Simulation summary

| Compound | Symmetry | System | Theory | Remark | Result |
|---|---|---|---|---|---|
| N1 Ta1 | P-62m | substitutional copper on the tantalum site (CuTa), the lowest of the inequivalent sites | RPBE on r2SCAN geometries | not checked against measurements; may not be converged with the cell's size | dissolution energy of Cu with elemental bulk Cu and Ta as reference states 3.20 eV |
| gas-phase protolysis MoHCp2F + HF → MoCp2F2 + H2 | - | - | r2SCAN-D4//ωB97X-D3(BJ) | the same calculation in ωB97M-V missed its lab check on activation energies | singlet TS enthalpy relative to isolated reactants (T = 298 K) 157.3 kJ/mol |
| isolated Hf adatom at a close-packed step edge of Nb(110) | - | - | transition-state theory on PBEsol | the same calculation in r2SCAN+rVV10 missed its lab check on barriers; the prefactor is assumed, and may be tenfold off | exchange rate per path for step descent at 25 °C 1500 s⁻¹; exchange rate per path for step descent at 100 °C 87000 s⁻¹; exchange rate per path for step descent at 250 °C 9.2e+06 s⁻¹; exchange rate per path for step descent at 400 °C 1.2e+08 s⁻¹ |
| Hf1 O4 Zr1 | Pc | substitutional zinc on the hafnium site (ZnHf), polar orthorhombic phase, Hf and Zr in alternate (001) planes, charge -1, spin 1/2, about C1 symmetry, nucleus: O with 1 Hf at 2.00 Å, 1 Zr at 2.09 Å and 1 Zn at 2.16 Å, 2.68 Å from the atom with the most spin | HSE06 | this charge is never the stable one; the sign means little, as η is near 1 | ¹⁷O quadrupole coupling constant -1.26 MHz; asymmetry of the EFG tensor 0.91 |
| In1 P1 | F-43m | interstitial lithium at the 30° Shockley partial with an indium core, Burgers vector 1/6⟨112⟩, line along ⟨110⟩, glide plane (111), core structure: glide set, with its core atoms paired along the line, one defect per 16.7 Å of line | HSE06 on r2SCAN geometries | not checked against measurements | ground-state charge of the core-segregated defect, Fermi level 65% of the gap above the valence band edge 1 e; thermodynamically stable defect charge state in bulk, E_F at 65% of the band gap above the VBM 1 e |
| B3 AlSb | - | substitutional rhodium on the aluminum site (RhAl) | DD-RSH-CAM | spin-orbit coupling matters here, and is left out; less sure for a partly filled d or f shell | trap level E_t − E_v (+/0) 0.40 eV; donor ionization energy (+/0) 1.39 eV; acceptor ionization energy (0/-) 0.66 eV; trap depth E_c − E_t (0/-) 1.13 eV; trap level E_t − E_v (-/2-) 1.25 eV; trap depth E_c − E_t (-/2-) 0.54 eV |
| HfSiO4 | I41/amd | B on Si's site next to Y on Hf's site, in its lowest form at each charge | HSE06 | the pair may not be bound; not checked against measurements | trap level E_t − E_v (-/2-) 1.61 eV; pressure coefficient of ε(-1/-2) − E_V 3 meV/GPa; linear pressure coefficient of E_CBM − ε(-1/-2) 22 meV/GPa |
| wurtzite AlN | P6_3mc | substitutional yttrium on the aluminum site complexed with substitutional titanium on the aluminum site (YAl–TiAl), charge -1, spin 1, about Cs symmetry, nucleus: Al with 4 N at 1.83 to 1.91 Å, 3.17 Å from the atom with the most spin, mean of 2 alike | DD-PBE0 on HSE06 geometries | - | ²⁷Al quadrupolar coupling constant -3.93 MHz; spin density integrated over the atom's Voronoi cell 0.010 electrons |
| SiMe3(NHSiMe3) adsorbed on Si(110), with one H on each top Si atom | - | coverage 0.80 per nm², intact | r2SCAN+rVV10 | - | E_def,surf 0.01 eV; adsorbate distortion energy 0.03 eV; interaction energy of the deformed adsorbate and surface -0.47 eV; non-local van der Waals contribution to the adsorption energy -0.37 eV |
| SiH4* dissociation into SiH3* and H* on the Si-terminated (112) surface of tetragonal WSi2 with 14.5 preadsorbed O atoms per nm² | - | 1.24 nm² cell | harmonic transition-state theory on RPBE//rev-vdW-DF2 | the surface itself rearranges; the layer rearranges into a lower form than its reference; the layer has a lower arrangement that the search missed; the barrier may be too high, as the path starts above the reactants' lowest state; the layer rearranges into a higher form than its reference, and a lower one may exist; may include a further rebuilding of the surface | log10 of the reverse reaction rate per site in s⁻¹ at unit coverages and 300 °C -8.1 |
| hydroxylated anatase TiO2(001), with 4.7 terminal OH per nm² | - | intact adsorbed MoOCl4, coverage 0.78 per nm² | r2SCAN on r2SCAN+rVV10 geometries | the real surface's full reconstruction is left out | vacuum-level shift upon adsorption (vs. the adsorbate-free surface) 0.32 eV |
| N on Si's site near the interface of pseudomorphic Si0.5Ge0.5 on Si(001) | - | 3.1 Å into the Si from interface 1 | TASK | one site in one model; the same calculation in HSE06 missed its lab check | (0/-1) charge transition level above the VBM of Si0.5Ge0.5 0.29 eV |
| OsAl | Pm-3m | Co migration by the vacancy mechanism, on Al's site, paired with a vacancy of Al | r2SCAN | not checked against measurements; an upper bound; activation energies built on it missed their lab check | barrier to long-range 3D migration 4.03 eV; highest saddle-point energy for solute jumps, relative to the most stable solute–vacancy pair 1.93 eV |
| hexagonal La2O3 | P-3m1 | Co on La's site, charge +3, spin 5/2, about Cs symmetry, nucleus: La with 7 O at 2.32 to 2.75 Å, 3.4 Å from the atom with the most spin, mean of 2 alike | r2SCAN on HSE06 geometries | a lower, rearranged state exists | spin density integrated over the atom's Voronoi cell 0.001 electrons |
| SiHCl3/NiSi(111) (Ni/Si termination, acac precoverage 1.9 × 10¹⁴ cm⁻²) | - | 1.54 nm² cell, acac: acetylacetonate | rev-vdW-DF2 | this method missed its lab check on clean surfaces | E_ads (negative if bound) -0.48 eV |
| gaseous SeO2 | - | name: selenium dioxide | binary-encounter-Bethe (BEB) theory on G0W0 levels//ωB97X-D3(BJ) | not checked against measurements | rate coefficient for ionization by electron impact (Maxwell–Boltzmann distribution, k_BT_e = 2 eV) 7e-17 m³/s; rate coefficient for ionization by electron impact (Maxwell–Boltzmann distribution, k_BT_e = 3 eV) 7.7e-16 m³/s; rate coefficient for ionization by electron impact (Maxwell–Boltzmann distribution, k_BT_e = 5 eV) 6.2e-15 m³/s; rate coefficient for ionization by electron impact (Maxwell–Boltzmann distribution, k_BT_e = 10 eV) 3.8e-14 m³/s |
| isolated B adatom on Pd(100) | - | - | RPBE | the same calculation in r2SCAN+rVV10 missed its lab check on barriers; the saddle lies beneath the surface; the program warned about an electronic state; the slab's magnetism may be an artefact | lowest-barrier direction's hop activation energy 0.773 eV |
| amorphous oxide of Ga and Zn in the atomic ratio 1:2 | - | Ga atom (bonded to 4 O; 3.96 Å from the defect) at an O vacancy (charge 0; the missing O was bonded to 1 Ga and 2 Zn; nearest metals Ga at 1.5 Å, Zn at 1.5 Å, Zn at 2.1 Å, Ga at 3.2 Å and Zn at 3.4 Å) | LAK on r2SCAN geometries | such values missed their lab check; a learned potential made the glass | ⁷¹Ga C_Q -11.3 MHz |
| C | Fd-3m | H interstitial at the perfect 60° dislocation, Burgers vector 1/2⟨110⟩, line along ⟨110⟩, glide plane (111), core structure: glide set, with a 5/7 ring and its core atoms paired along the line, one defect per 10.1 Å of line | r2SCAN | this method missed its lab check in Si | E_b to the dislocation (E_b > 0 attractive), E_F − E_VBM = 0.06 eV 3.30 eV; E_b to the dislocation (E_b > 0 attractive), E_F − E_VBM = 3.38 eV 5.00 eV |
| CH2CNCH2 adsorbed on Al/Cu-terminated η2-CuAl(001) (axes b < c < a) | - | - | rev-vdW-DF2 | this method missed its lab check | ΔE_f (vs. CH4(g), NH3(g), H2(g)) 3.10 eV |
| SiH2Cl2 adsorption complex on clean Ni(100) | - | coverage 1.04 per nm², intact | r2SCAN+rVV10 | this method missed its lab check; at best metastable, as a reacted form is lower in r2SCAN+rVV10 | adsorption energy E_ads (negative = exothermic) -0.74 eV |
| transition state in the aqueous cleavage of the Si-C bond of SiH-CH2 at a corner of the cage Si4(CH2)6, whose other corners bear H (a cluster model of SiC) by HF2⁻ | - | 3 further explicit waters, etchant at 1 mol/L, direct path with no adduct; at this point: Si-F forms, Si-C breaks and H transfer | B3LYP-D4/C-PCM | - | Si–C distance to the leaving group 2.545 Å; magnitude of the imaginary vibrational frequency 698 cm⁻¹; r(Si–F, forming) 1.780 Å; angle between the incoming and leaving groups at the reaction center 170 ° |
| diffusion of Mg within the plane of the Σ3 (111)/[1-10] symmetric tilt GB of FCC Cu | - | - | PBEsol | the same calculation in r2SCAN missed its lab check | substitutional magnesium energy relative to the most stable magnesium state there 0.00 eV; energy of the Mg_Cu–V_Cu pair relative to the most stable Mg state there 1.08 eV |
| gaseous BBr2I | - | name: dibromoiodoborane | G0W0@ωB97X-D3(BJ)//ωB97X-D3(BJ) | - | ionisation energy of occupied level 1, counted from the highest, degenerate levels grouped 10.0 eV; ionisation energy of occupied level 2, counted from the highest, degenerate levels grouped 10.4 eV; ionisation energy of occupied level 3, counted from the highest, degenerate levels grouped 11.1 eV; ionisation energy of occupied level 4, counted from the highest, degenerate levels grouped 12.7 eV; ionisation energy of occupied level 5, counted from the highest, degenerate levels grouped 13.6 eV; ionisation energy of occupied level 6, counted from the highest, degenerate levels grouped 14.1 eV |